First-principles data

DFT-r2SCAN run on Ru2RhCo2 [R3m], (11-20) surface, 6.5 Å film (remark: doubtful) finished: work function Φ = 4.5 eV
DFT-PBEsol run on orthorhombic TiVCo2Si2 [Pmn21, no. 31], (100) slab, d_slab = 7.2 Å finished: work function Φ = 4.6 eV